First-principles data

Within rev-vdW-DF2//r2SCAN+rVV10, the reaction HCl(g) → Cl(surface) + 1/2 H2(g) on initially bare Co(0001), after adsorbing 1.6 Cl per nm² (0.63 nm² cell) (remark: r2SCAN+rVV10 missed its lab check) is found to have a mean energy change of the reaction on going from zero to this coverage of -1.50 eV.
the reaction Ru(acac)2(CO)2* → Ru(acac)2(CO)* + CO* on Al-terminated RuAl(100) precovered with 11.2 H per nm² (1.61 nm² cell, acac: acetylacetonate) was studied in RPBE//rev-vdW-DF2, where its forward activation barrier from the adsorbed reactant equals 1.09 eV.
Within r2SCAN, a C dangling bond (backed by three C, a C on a Si site of the top layer) with As in place of the C near the interface of SiO2 on the polar faces of 4H-SiC (model 4) (1.1 Å into the 4H-SiC from interface 1, the Si face, (0001), of 4H-SiC against SiO2) (remark: one site in one model; not checked against measurements) is found to have a passivation reaction energy (negative if exothermic) exchanging atoms with grey As and graphite (Fermi level at mid-gap of 4H-SiC) of -2.44 eV.
The reaction GaCl2* → GaCl* + Cl* (decomposition of an adsorbed fragment; the group's Cl moves to a surface N atom that is two bonds from its site, and its Ga atom bonds to a surface Ga atom that is three or more bonds from its site) at two bonded surface atoms (Ga-H and N-GaCl2) on otherwise uncovered (101̄0) surface of GaN (1.32 nm² cell) was studied in rev-vdW-DF2//r2SCAN+rVV10 (remark: not checked against measurements; the surface rearranged as it relaxed), where its ΔE_rxn equals 2.12 eV and its reaction energy to the product, at the best site found equals -0.24 eV.
Within RPBE ΔSCF on r2SCAN+rVV10 geometries, a C atom (bonded to O and Co; one of 2 alike) of intact adsorbed dicobalt hexacarbonyl tert-butylacetylene on bare (001) surface of C54-TiSi₂ (coverage 0.64 per nm²) (remark: not checked against measurements; the thin slab distorts; the surface is metastable, as it has a lower form; partly dissociated, with a bond stretched by over 18%) is found to have a core-level C 1s binding-energy shift (relative to C bonded to O and Co in gaseous CCTBA, a mean over 6 such atoms, after adding the adsorbate-free surface's work function) of -3.28 eV.
A freestanding (101̄0) thin film (t = 0.78 nm) of Al₃Cu₂ [P3̄m1] (7 atomic layers, both faces Al-terminated) was studied in PBEsol on rescaled r2SCAN geometries (remark: this method missed its lab check on elements' work functions), where its work function equals 4.38 eV.
the decomposition of surface-bound NH₃ to surface-bound NH₂ and H on Rh(211) with 9.4 coadsorbed NH per nm² (1.07 nm² cell) was studied in optB88-vdW//rev-vdW-DF2 (remark: not checked against measurements), where its reaction energy at infinite separation of the adsorbed species equals 0.13 eV.
Within PBEsol, random substitution of aluminum by chlorine in Al₃Ru₂ [I4/mmm] (6.0 per 100 lattice sites, or 10% of the Al sites) is found to have a minimum Cl–Cl nearest-neighbor distance of 2.76 Å, a minimum Cl–Ru nearest-neighbor distance of 2.27 Å, a minimum Cl–Al nearest-neighbor distance of 2.55 Å, a minimum Ru–Ru nearest-neighbor distance of 2.86 Å, a minimum Ru–Al nearest-neighbor distance of 2.44 Å and a minimum Al–Al nearest-neighbor distance of 2.61 Å.
An ordered monolayer of the sulfonic acid C6H6O3S (R-SO3H → RSO3* + H*, R = phenyl, H* on a surface anion) on bare rutile SnO₂(110) (4.66 molecules per nm², 2 per cell) was studied in BEEF-vdW on rev-vdW-DF2 geometries (remark: not checked against measurements; sensitive to the slab's thickness; not every molecule is bonded to the surface), where its average reaction energy per adsorbate (uncoated surface and gas as reference, negative = favourable) equals -1.72 eV.
Within r2SCAN+rVV10//rev-vdW-DF2, the reaction BH3* → BH2* + H* on Mo(321) precovered with 3.0 (CH3)3CN per nm² (1.67 nm² cell) (remark: the same calculation in rev-vdW-DF2 missed its lab check on clean surfaces' barriers; the layer has a lower arrangement that the search missed; counts from the reactant's rearranged layer; the search may have missed a lower arrangement of the layer; any barrier to entering the layer is left out) is found to have a transition-state energy relative to the gas-phase reactant of -3.35 eV.
Within ωB97M-V//ωB97X-D3(BJ), gaseous Ru(CO)2(tBu-dad)⁺ (cation of: dicarbonyl(1,4-di-tert-butyl-1,4-diazabutadiene)ruthenium) is found to have a lowest-energy spin multiplicity of 2.
Within PBEsol on r2SCAN+rVV10 geometries, a wurtzite AlN(0001) capacitor with short-circuited Pt(111) electrodes (8 cation planes thick, fcc Pt strained to fit the film, abrupt single-domain model, with 2/3 N added for each outermost cation at its top interface, at the bottom electrode) (remark: the same calculation in r2SCAN+rVV10 missed its lab check; an electrode reconstructed; includes any change in the interface's bonding) is found to have a Φn(P away from electrode) − Φn(P toward electrode) of 0.02 eV.
An O atom (bonded to 3 In at 2.08 to 2.13 Å) in amorphous In-Ga-Zn oxide (In:Ga:Zn = 4:1:1) (defect-free, quenched sample 6) was studied in r2SCAN with semicore states (remark: such values missed their lab check; a learned potential made the glass), where its NQCC C_Q for ¹⁷O equals 4.78 MHz.
Within RPBE//rev-vdW-DF2, Ir(MeCp)(chd) adsorbed on Ir(211) precovered with 7.7 O per nm² (1.82 nm² cell, chd: 1,3-cyclohexadiene) (remark: the same calculation in rev-vdW-DF2 missed its lab check on clean surfaces; an adsorbate's ring lies on the surface, and has nearly left its metal; an adsorbed state may be short-lived) is found to have an adsorption energy E_ads (negative = bound) of 1.04 eV.
A Ga atom (neighbours O at 1.84, 1.84, 1.85 and 1.87 Å; nearest metal Ga at 3.06 Å; 4.77 Å from the defect) at an O vacancy with one H 3.1 Å away (charge 0; as a hydroxyl; the missing O was bonded to 1 In and 2 Ga; the metals nearest to the vacant site are Ga at 1.5 Å, Ga at 1.5 Å, Ga at 3.0 Å, In at 3.0 Å and In at 3.4 Å) in a-InGaO (In:Ga = 1:5) was studied in HSE06 on r2SCAN geometries (remark: a learned potential made the glass; this form is never the stable one in HSE06), where its atomic s spin population ρs in the PAW sphere equals 0.006 electrons, its p spin population ρp inside the atom's PAW sphere equals 0.003 electrons and its d-orbital spin population in the atom's PAW sphere equals 0.001 electrons.
Within rev-vdW-DF2, HI adsorbed on Ru(0001) with a precoverage of 9.8 CO nm⁻² (1.02 nm² cell) is found to have a nearest surface Ru distance from adsorbate I of 2.75 Å and an iodine–hydrogen bond length in the adsorbate of 1.68 Å.
the tetragonal polymorph of HfO₂ (P42/nmc) with 3.12% of its cation sites taken by Ba and 3.12% by W (stress-free, one quasi-random Hf30BaWO64 cell) was studied in r2SCAN+rVV10 (remark: the tetragonal cell is distorted, and is tetragonal only on average), where its effective coordination of Ba atoms equals 7.9, its average bond length of Ba equals 2.529 Å, its effective coordination of Hf atoms equals 6.5, its average bond length of Hf equals 2.132 Å, its effective coordination of W atoms equals 5.0 and its average bond length of W equals 1.877 Å.
a shorted FeCAP made of (001)-oriented Pca21 Hf₀.₅Zr₀.₅O₂ and Mo(110) electrodes (8 cation planes thick, ordered alloy, bcc Mo strained to fit the film, abrupt single-domain model, polarization counted from cubic fluorite, polarized from bottom to top, with one added O atom between cation planes 4 and 5 from the bottom, one per 79 Å², neutral cell, planes counted from the interface that the polarization points away from) was studied in r2SCAN+rVV10 (remark: not checked against measurements), where its mean QTAIM charge of the cations in cation plane 7 equals 2.66 e and its mean QTAIM charge of the cations in cation plane 8 equals 2.27 e.
Within PBEsol ΔSCF on HSE06 geometries, a Ga atom (bonded to 3 N at 1.88 Å; 2.0 Å from the defect's centre; 6.0 Å into the GaN from the interface at the N face (000-1) of GaN) at interstitial H (charge +1; 5.0 Å into the GaN from the interface at the Ga face (0001) of GaN) in a stack of pseudomorphic Al₀.₂₅Ga₀.₇₅N/GaN(0001) (remark: atoms' shifts narrowly missed their lab check; one small model of the interface; the alloy is an ordered stand-in) is found to have a Ga 2p core-level shift relative to the same atom in the defect-free structure of 1.04 eV, an initial-state contribution to the Ga 2p core-level shift relative to the same atom without the defect of 1.20 eV and a Ga 2p ΔBE, final-state part (with defect minus without, same atom) of -0.16 eV.
polar orthorhombic (Pca21) ZrO₂ ((101) film at -2% biaxial strain, uniform polarization reversal with the polar and spacer layers swapping roles) was studied in r2SCAN+rVV10 (remark: this method missed its lab check; real films switch at far lower fields), where its homogeneous-switching coercive field from the path's steepest slope, forward equals 8.8 MV/cm and its Ec,int from the path's maximum slope, backward direction equals 8.8 MV/cm.
Within r2SCAN+rVV10, the reaction P-O + H2S → P-SH + H-O of one molecule with one P-O bond in phosphorus-doped oxide (PSG) with 1 P per 8 Si (Si₃₂P₄O₇₄ cell) (at one 1.59 Å bond picked for a low transition state and for a low product, with the attacked P bonded to 4 O, and the leaving O to 1 P and 1 Si at an angle of 136° to the bond) (remark: the glass is a bond-switching model) is found to have a ZPE(pre-reaction complex) − ZPE(free molecule) − ZPE(empty glass) of 0.07 eV and a zero-point vibrational energy correction to the reaction energy (isolated molecule and bare glass as reactants) of 0.14 eV.
A missing O atom neighboring C on the O site (V_O–C_O) in ferroelectric orthorhombic HfO₂ (charge +3, spin 1/2, on the O site with 3 Hf at a mean 2.10 Å and the O site with 4 Hf at a mean 2.18 Å, about C1 symmetry, nucleus: Hf with 6 O at 2.03 to 2.22 Å and 1 C at 2.32 Å, 2.32 Å from the atom with the most spin) was studied in DD-PBE0 on HSE06 geometries (remark: the electron may be partly the host's own), where its site spin magnetisation (Voronoi-cell integration) equals 0.017 electrons.
a substitutional chlorine impurity (Cl_O) in an amorphous oxide of In and Zn in the atomic ratio 5:1 (at an O site originally bonded to Zn at 1.90 Å, In at 2.09 Å, In at 2.22 Å) was studied in HSE06 (relaxed in HSE06) (remark: a learned potential made the glass; not checked against measurements; one site in one model), where its Fermi level, counted upwards from the conduction band minimum, at which the ion takes two electrons and parts into a neutral O vacancy and a distant ion (charge +1) equals 1.91 eV.
Within RPBE//rev-vdW-DF2, the reaction SiH3Cl* → SiH2Cl* + H* on Si-terminated CoSi2(111) precovered with 2.7 Me-amd per nm² (1.49 nm² cell, Me-amd: N,N'-dimethylacetamidinate) (remark: not checked against measurements; the layer rearranges into a lower form than its reference; the layer has a lower arrangement that the search missed) is found to have a reaction energy at infinite separation of the adsorbed species of -1.01 eV.